DFT results

Ge6S5Se [C2/m, no. 12] | LDA (remark: without LO-TO splitting) | ω_max(Γ): 233 cm-1
AuTiZr2 [P42/mmc, no. 131] | EAM (force field) | elastic tensor component C11: 186.3 GPa | elastic tensor component C12: 64.87 GPa | elastic tensor component C13: 72.90 GPa | elastic tensor component C33: 201.3 GPa | elastic tensor component C44: 8.76 GPa
MgO [Fm-3m], +1% uniaxial strain along [001] | LAK | strain energy Es: 0.648 meV/atom | σ_uniaxial (tensile > 0): 2.515 GPa
Cd2Mg2S3Se [Cm, no. 8] | r²SCAN | static k value: 7.7
Li3Tl [Fm-3m], at 4.5 GPa | r²SCAN (remark: without LO-TO splitting) | ω_max(Γ): 402 cm-1
Co4MoTi5 [P4/mmm, no. 123], biaxially strained by -0.75% in the (110) plane | EAM (force field) | strain energy Es: 1.310 meV/atom | average in-plane normal stress (+ tensile, − compressive): -1.933 GPa
AsMg2Pt3 [R-3m, no. 166] | PBEsol+SOC | DOS within ~0.2 eV of EF: 0.351 states/eV per atom
ScPd2Zn [P4/mmm] | LDA | formation enthalpy: -0.77 eV per atom